Calculated properties

We ran PET-OMat-S (machine-learned potential) on Mg₄IrCu [I422] and found that its elastic constant C44 is 33.90 GPa, its Poisson's ratio (Hill average) is 0.296, its longitudinal speed of sound in a polycrystal is 4.486 km/s, its transverse speed of sound in a polycrystal is 2.414 km/s and its elastic Debye temperature is 304.4 K.

We ran rVV10 on Bi₂STeCl₂ [P3m1] (+2% uniaxial strain along [0001], other dimensions held) and found that its lowest optical phonon at the zone centre (negative if imaginary) is 19.66 cm⁻¹.

When YScAl₂N₄ [C2/m] is calculated with GGA-PBEsol, the volume is 10.6 Å³/atom.

When Y₂Cl₂I₃Br [P1] is calculated with PET-OMat-S+D3(BJ) (machine-learned potential), the volume is 37.9 Å³/atom.

We ran HSE on MgCd₃S₃Se [P3m1] (at 1 GPa) and found that its change in volume is -1.701 %.

When LiCd₂AlSe₄ [I-4] (at 4 GPa) is calculated with r²SCAN, the lowest optical phonon at the zone centre (negative if imaginary) is 43.91 cm⁻¹, the mean electronic relative permittivity is 5.474, the long-wavelength refractive index (mean over directions) is 2.340 and the birefringence (extraordinary less ordinary index) is -0.038.

When YGeS [P4/nmm] is calculated with rev-vdW-DF2, the density of states within about 0.2 eV of the Fermi level is 0.338 states/eV per atom.

We ran HSE on TiTaCu [P4/nmm] (remark: doubtful: it includes the strain energy of another functional's geometry) and found that its formation energy is -0.04 eV/atom.

We ran PET-OMat-S (machine-learned potential) on In₄GaAs₂Sb₃ [R3m] and found that its lowest optical phonon at the zone centre (negative if imaginary) is 24.96 cm⁻¹.

When Mo₂RuNi [I4/mmm] is calculated with PET-OMat-S (machine-learned potential), the formation energy is 0.00 eV/atom.

When Sn₄S₇Se [Cm] is calculated with r²SCAN (remark: doubtful: it includes the strain energy of another functional's geometry), the formation energy is -0.50 eV/atom.

When BaSrPt [I4mm] is calculated with GGA-PBEsol (remark: without LO-TO splitting), the highest zone-center phonon is 133 cm-1.

When GeSi5N8 [F-43m] (-1.6% uniaxial strain along [111]) is calculated with HSE, the volume is 8.3 Å³/atom.

When MgCd2ZnO4 [Imma] is calculated with GGA-PBEsol, the electron effective mass is 0.17 m_e.

When Hf2SiGe [Pmn21] is calculated with HISS, the bulk modulus is 157 GPa.

When NaInSTe [Cc] is calculated with GGA-PBEsol, the elastic Debye temperature is 135.6 K.

When TiSnPtS₆ [P3m1] is calculated with PBEsol+DMFT, the largest lasting moment of a d shell in the paramagnet is 0.050 μB and the largest instantaneous moment of a d shell is 1.426 μB.

When Ba2InAsO6 [Fm-3m] is calculated with DFT-LDA, the lowest optical phonon at the zone centre (negative if imaginary) is 109.2 cm⁻¹.

When SiC [Pnnm] (at 6 GPa) is calculated with r²SCAN, the lattice constant a is 5.045 Å, the lattice constant b is 5.503 Å, the lattice constant c is 3.043 Å, the density is 3.152 g/cm³, the mean distance to the nearest neighbour is 1.739 Å and the shortest distance from C to its first shell of neighbours is 1.597 Å. When SiC (4-layer polytype, P63mc) at ambient pressure is measured, the density is 3.2 g/cm³ (ceramic, sintered, mixed 4H/6H, powder with 1.69 wt% O).

When Au2AgZn [P4/mmm] is calculated with BLYP (remark: doubtful: the pseudopotential, basis or grid may have caused an error), the lowest optical phonon at the zone centre (negative if imaginary) is 64.21 cm⁻¹.

When LiLuPdSn [F-43m] is calculated with r²SCAN (remark: without LO-TO splitting), the highest zone-center phonon is 342 cm-1.

We ran HSE on SrLa₂Se₂F₄ [I4/mmm] (remark: without LO-TO splitting) and found that its highest zone-center phonon is 369 cm-1.

When Cd2SnSSe2 [P3m1] is calculated with HSE, the calculated band gap is 1.51 eV.

We ran GGA-PBEsol on Ba4SSe3 [R-3m] and found that its electron effective mass is 0.40 m_e.